Simulation summary

crystal; symmetry; case; theory; electron mobility (μ_e) in the PD [cm2/V·s]; mobility μ_p of holes in the photodiode material [cm2/V·s]
GaLaGeO5; P-1; -; AMSET (on r2SCAN's bands); 50.8; 1.3
MgCa4S5; I4/m; wavelength: 248, thickness: 2000, diameter: 50, bias: 3, gap: HSE06, bands: semilocal; AMSET (on r2SCAN's bands); 26.3; 9.0
InSiSe3; C2/m; -; AMSET (on r2SCAN's bands); 256.1; 15.4
FeGeSi30; P1; -; AMSET (on HSE06's bands); 288.1; 4164.3
chalcopyrite zinc germanium arsenide; I-42d; wavelength: 850, thickness: 800, diameter: 10, bias: 2.8, gap: HSE06, bands: hse06; AMSET (on HSE06's bands); 10293.2; 678.2
Ga3LaCa2O8; Pmc21; wavelength: 193, thickness: 2000, diameter: 80, bias: 5, gap: HSE06, bands: semilocal; AMSET (on r2SCAN's bands); 72.6; 10.1
scheelite-type sodium periodate; -; wavelength: 248, thickness: 2000, diameter: 80, bias: 5, gap: HSE06, bands: semilocal; AMSET (on r2SCAN's bands); 18.4; 0.8
Ga3LaO6; C2/c; wavelength: 213, thickness: 1200, diameter: 40, bias: 3, gap: HSE06, bands: semilocal; AMSET (on r2SCAN's bands); 90.9; 2.4